Computed values

We ran PBEsol on Rb2LiInCl6 (P4/mmm) (on the lattice of Cs2LiInCl6) and found that its elastic stiffness constant C33 is 19.86 GPa and its elastic stiffness constant C44 is 5.01 GPa.
When NaYS2 (R-3m) is calculated with PBE, the elastic stiffness constant C33 is 66.96 GPa, the elastic stiffness constant C44 is 23.01 GPa, the Poisson's ratio (Voigt–Reuss–Hill average) is 0.235, the polycrystalline longitudinal elastic wave velocity vl is 5.170 km/s, the polycrystalline shear wave velocity is 3.043 km/s and the Debye characteristic temperature from elastic data is 353.4 K.
We ran PBEsol+D3(BJ) on ordered In0.5Al0.5P (P3m1) (on the lattice of InAlAs2) and found that its elastic stiffness constant C33 is 117.1 GPa, its elastic stiffness constant C44 is 30.77 GPa, its Poisson's ratio (Voigt–Reuss–Hill average) is 0.199, its polycrystalline longitudinal elastic wave velocity vl is 5.356 km/s, its polycrystalline shear wave velocity is 3.282 km/s and its Debye characteristic temperature from elastic data is 368.3 K.
When Cs4ZrGeCl12 (R-3m) is calculated with PBEsol, the elastic stiffness constant C33 is 20.43 GPa, the elastic stiffness constant C44 is 5.38 GPa, the Poisson's ratio (Voigt–Reuss–Hill average) is 0.273, the polycrystalline longitudinal elastic wave velocity vl is 2.364 km/s, the polycrystalline shear wave velocity is 1.320 km/s and the Debye characteristic temperature from elastic data is 140.4 K.
When ScIn2GaO6 (R3) is calculated with PBE, the elastic stiffness constant C33 is 227.5 GPa, the elastic stiffness constant C44 is 62.19 GPa, the Poisson's ratio (Voigt–Reuss–Hill average) is 0.323, the polycrystalline longitudinal elastic wave velocity vl is 6.470 km/s, the polycrystalline shear wave velocity is 3.311 km/s and the Debye characteristic temperature from elastic data is 480.5 K.
When Cd4Zn2S5Te (P3m1) is calculated with PBE, the elastic stiffness constant C33 is 94.12 GPa, the elastic stiffness constant C44 is 16.68 GPa, the Poisson's ratio (Voigt–Reuss–Hill average) is 0.335, the polycrystalline longitudinal elastic wave velocity vl is 4.101 km/s, the polycrystalline shear wave velocity is 2.041 km/s and the Debye characteristic temperature from elastic data is 231.5 K.
When BaCd2Sb2 (P-3m1) is calculated with PBEsol, the elastic stiffness constant C33 is 64.00 GPa, the elastic stiffness constant C44 is 9.08 GPa, the Poisson's ratio (Voigt–Reuss–Hill average) is 0.328, the polycrystalline longitudinal elastic wave velocity vl is 3.141 km/s, the polycrystalline shear wave velocity is 1.589 km/s and the Debye characteristic temperature from elastic data is 168.2 K.
When TiTaS4 (P-3m1) is calculated with rev-vdW-DF2, the elastic stiffness constant C33 is 52.25 GPa, the elastic stiffness constant C44 is 17.85 GPa and the Poisson's ratio (Voigt–Reuss–Hill average) is 0.204.
When wurtzite AlP (P63mc) is calculated with r²SCAN+D3(BJ), the elastic stiffness constant C33 is 189.2 GPa, the elastic stiffness constant C44 is 40.79 GPa, the Poisson's ratio (Voigt–Reuss–Hill average) is 0.272, the estimated Vickers hardness (empirical correlation) is 7.534 GPa, the polycrystalline longitudinal elastic wave velocity vl is 8.203 km/s and the polycrystalline shear wave velocity is 4.593 km/s. In the lab, AlP (F-43m) shows a microindentation hardness of 5.5 GPa.
We ran LDA on PtTe2 (P-3m1) and found that its elastic stiffness constant C33 is 74.02 GPa and its elastic stiffness constant C44 is 41.59 GPa.
When Ba2ZrTaO6 (P4/mmm) is calculated with PBE, the elastic stiffness constant C33 is 307.2 GPa, the elastic stiffness constant C44 is 76.89 GPa, the Poisson's ratio (Voigt–Reuss–Hill average) is 0.265, the polycrystalline longitudinal elastic wave velocity vl is 6.213 km/s, the polycrystalline shear wave velocity is 3.512 km/s and the Debye characteristic temperature from elastic data is 475.4 K.
When LuTeF (R-3m) is calculated with PBEsol, the elastic stiffness constant C33 is 159.1 GPa, the elastic stiffness constant C44 is 17.01 GPa, the Poisson's ratio (Voigt–Reuss–Hill average) is 0.315, the polycrystalline longitudinal elastic wave velocity vl is 3.595 km/s, the polycrystalline shear wave velocity is 1.867 km/s and the Debye characteristic temperature from elastic data is 220.2 K.